Computed values

crystal & space group & system & method & remark & surface energy [J/m2] & measured \\
\hline
tetragonal Ag$_2$BeSiS$_4$(101) slab & I$\bar{4}$2m, tetragonal & - & r2SCAN & - & 0.36 & - \\
PbPo & Fm-3m & (110) surface & r2SCAN+rVV10 & - & 0.41 & - \\
BaRe2Si2 & Fddd & (110) surface & r2SCAN & perhaps lowered by a distortion & 1.15 & - \\
orthorhombic LaPtGe$_2$(130) slab & Immm, orthorhombic & - & r2SCAN & - & 1.01 & - \\
Ca2AlTaN4 & I-4 & (112) surface & r2SCAN & - & 1.67 & - \\
ZnB12C2 (112) & Imma & - & r2SCAN & - & 2.45 & - \\
γ-CuI(100) slab & F$\bar{4}$3m, cubic & - & r2SCAN+rVV10 & - & 0.25 & - \\
Ag3Au2 & I4/mmm & (105) surface & r2SCAN+rVV10 & - & 1.21 & - \\
hexagonal VRuSi(0001) slab & P6$_3$/mmc, hexagonal & - & r2SCAN & - & 1.62 & - \\
K3Ba2P & R-3m & (0001) surface & r2SCAN & - & 0.11 & - \\
rhombohedral Na$_6$LiSc$_{14}$As$_7$S$_{14}$(12$\bar{3}$2) slab & R$\bar{3}$, rhombohedral & - & r2SCAN+rVV10 & - & 0.89 & - \\
trigonal Cs$_2$Au$_3$Br(11$\bar{2}$4) slab & P$\bar{3}$m1, trigonal & - & r2SCAN+rVV10 & - & 0.43 & - \\
LaLuWB6 & Pbam & (231) surface & r2SCAN & - & 2.15 & - \\
tetragonal Sc$_4$Ru$_2$ZnAl(201) slab & P4/mmm, tetragonal & - & r2SCAN & - & 1.65 & - \\
tetragonal Li$_2$GeV$_2$O$_8$(112) slab & P$\bar{4}$, tetragonal & - & r2SCAN & - & 0.72 & - \\
hexagonal Ba$_3$AgHgSb$_3$(10$\bar{1}$1) slab & P$\bar{6}$, hexagonal & - & r2SCAN & - & 0.54 & - \\
hexagonal LaPd$_2$Cd$_3$(21$\bar{3}$1) slab & P6/mmm, hexagonal & - & r2SCAN & - & 0.95 & - \\
orthorhombic Mg$_2$GaSbN$_4$(110) slab & Pmn2$_1$, orthorhombic & - & r2SCAN & - & 1.44 & - \\
alpha-Al$_2$O$_3$(01$\bar{1}$2) slab & R$\bar{3}$c, rhombohedral & - & r2SCAN & - & 1.94 & Al2O3 (R-3c): mean surface energy = 1 J/m² (from equilibrium with liquid nickel, sessile drop) \\
tetragonal Y$_2$IrAlH$_{12}$(102) slab & I$\bar{4}$2d, tetragonal & - & r2SCAN & - & 0.53 & - \\
hexagonal ordered Ba$_{0.5}$Ca$_{0.5}$Au$_2$(10$\bar{1}$2) slab & P6/mmm, hexagonal & - & r2SCAN & - & 0.61 & - \\
trigonal Ge$_2$Si$_2$IBr(01$\bar{1}$5) slab & P3m1, trigonal & - & r2SCAN+rVV10 & perhaps lowered by a distortion & 0.61 & - \\
trigonal Ni$_2$Be$_2$P(11$\bar{2}$0) slab & P3m1, trigonal & ISPIN = 1 & r2SCAN & - & 1.81 & - \\
delta′-NbN(10$\bar{1}$0) slab & - & - & r2SCAN & - & 2.47 & - \\
Bi2Ge2O7 & Fd-3m & (210) surface & r2SCAN & - & 0.65 & - \\
cubic ordered CdTe$_{0.875}$Se$_{0.125}$(110) slab & F$\bar{4}$3m, cubic & alt. termination & r2SCAN+rVV10 & - & 0.46 & - \\
Tl2SnTeS2 & Cmcm & (041) surface & r2SCAN+rVV10 & - & 0.28 & - \\
CoSb3 & Im-3 & (100) surface, no spin & r2SCAN & - & 0.89 & - \\
Nb2W2AlC3 & P63/mmc & (10-10) surface & r2SCAN & - & 1.79 & - \\
monoclinic Ag$_2$NiO$_3$(010) slab & Cm, monoclinic & ISPIN = 1 & r2SCAN & - & 0.97 & - \\
WC-type ZrS & P-6m2 & (11-20) surface & r2SCAN & - & 1.84 & - \\
orthorhombic NaPrSnSe$_3$(103) slab & Imm2, orthorhombic & - & r2SCAN+rVV10 & - & 0.45 & - \\